Calculated properties

We ran r2SCAN+rVV10//rev-vdW-DF2 on cyclopentadienyl adsorbates on molybdenum (321) (1.67 nm² cell) (remark: not checked against measurements; a forced packing, past saturation) and found that its ΔEf per adsorbate at 4.8 nm^-2 vs. CH₄(g) and H₂(g), mean is 5.08 eV and its ΔEf per adsorbate at 5.4 nm^-2 vs. CH₄(g) and H₂(g), mean is 5.61 eV.

We ran rev-vdW-DF2 on SiCl overlayer on Ru(0001) (1.02 nm² cell) (remark: at best metastable in rev-vdW-DF2; a forced packing, past saturation) and found that its average formation energy per adsorbate at a coverage of 15.7 nm⁻², relative to gas-phase SiH₄, HCl and H₂ is -0.24 eV.